Computed values

Ta3Nb3Sn2 in R32, No. 155
functional: DFT (r2SCAN)
total DOS at the Fermi energy calculated with SOC: 1.42 per eV per atom

Ta3C2 in P-3m1, No. 164
functional: DFT (r2SCAN)
total DOS at the Fermi energy calculated with SOC: 0.24 per eV per atom
cohesive energy Ec including the spin-orbit interaction: 8.24 eV atom⁻¹

Hf6AuIn in Pm-3, No. 200
functional: DFT (r2SCAN)
total DOS at the Fermi energy calculated with SOC: 0.90 per eV per atom

Hf2Pd3Cu4 in C2/m, No. 12
functional: DFT (r2SCAN)
total DOS at the Fermi energy calculated with SOC: 0.29 per eV per atom

WCr4Pt in F-43m, No. 216
functional: DFT (r2SCAN)
total DOS at the Fermi energy calculated with SOC: 1.07 per eV per atom
cohesive energy Ec including the spin-orbit interaction: 4.27 eV atom⁻¹

Ca2Au3ZnSn4 in P-4m2, No. 115
functional: DFT (r2SCAN)
total DOS at the Fermi energy calculated with SOC: 0.27 per eV per atom

Zr4C2SbS in P-6m2, No. 187
functional: DFT (r2SCAN)
total DOS at the Fermi energy calculated with SOC: 0.36 per eV per atom

Ba2Pd6PtGe in C2/m, No. 12
functional: DFT (r2SCAN)
total DOS at the Fermi energy calculated with SOC: 0.30 per eV per atom

Sr2Ir in C2/m, No. 12
functional: DFT (r2SCAN)
total DOS at the Fermi energy calculated with SOC: 0.56 per eV per atom

Sr2MgIr in R3m, No. 160
functional: r2SCAN+rVV10
total DOS at the Fermi energy calculated with SOC: 0.68 per eV per atom

Sr2Au5Ge in I4mm, No. 107
functional: DFT (r2SCAN)
total DOS at the Fermi energy calculated with SOC: 0.29 per eV per atom

TaMoNi14 in P4/mmm
functional: DFT (r2SCAN)
total DOS at the Fermi energy calculated with SOC: 0.97 per eV per atom

Pd8Sn2Bi in C2/m, No. 12
functional: DFT (r2SCAN)
total DOS at the Fermi energy calculated with SOC: 0.41 per eV per atom

Sr3Au2Sn7 in P2/m, No. 10
functional: DFT (r2SCAN)
total DOS at the Fermi energy calculated with SOC: 0.32 per eV per atom

Sc2Ir3ZnSi4 in P-4m2, No. 115
functional: DFT (r2SCAN)
total DOS at the Fermi energy calculated with SOC: 0.49 per eV per atom
cohesive energy Ec including the spin-orbit interaction: 5.57 eV atom⁻¹

Ho5PdBi2 in Pnma, No. 62
functional: r2SCAN+rVV10
remark: 4f levels left out
total DOS at the Fermi energy calculated with SOC: 0.57 per eV per atom

Y8GeSb3Te4 in R-3m
functional: r2SCAN+rVV10
total DOS at the Fermi energy calculated with SOC: 0.35 per eV per atom

Ba2CuSb3 in Fmmm
functional: r2SCAN+rVV10
total DOS at the Fermi energy calculated with SOC: 0.31 per eV per atom

La2W2C3 in P21/c, No. 14
functional: DFT (r2SCAN)
total DOS at the Fermi energy calculated with SOC: 0.42 per eV per atom
cohesive energy Ec including the spin-orbit interaction: 6.79 eV atom⁻¹

Y6NiTe2 in P-62m
functional: r2SCAN+rVV10
total DOS at the Fermi energy calculated with SOC: 0.69 per eV per atom

Y5Co2Sb in Fmmm, No. 69
functional: DFT (r2SCAN)
total DOS at the Fermi energy calculated with SOC: 0.51 per eV per atom

Ba5Au2Ga2 in Cmce
functional: DFT (r2SCAN)
total DOS at the Fermi energy calculated with SOC: 0.78 per eV per atom

Ag14AuSn in Amm2, No. 38
functional: DFT (r2SCAN)
total DOS at the Fermi energy calculated with SOC: 0.31 per eV per atom

Sr6PtAu2 in P21/c, No. 14
functional: DFT (r2SCAN)
total DOS at the Fermi energy calculated with SOC: 0.57 per eV per atom